- trigonal CsCo₂Cl₅ (P31m, No. 157): r²SCAN+U+rVV10 highest magnetic moment on any atom 2.54 Bohr magnetons, J_s 0.00 T, ferromagnetic stabilization energy relative to the lowest competing magnetic order -11 meV per magnetic atom
- Li2CoO3 (C2/m): r²SCAN+U+rVV10 highest magnetic moment on any atom 0.93 Bohr magnetons, J_s 0.00 T, ferromagnetic stabilization energy relative to the lowest competing magnetic order -5 meV per magnetic atom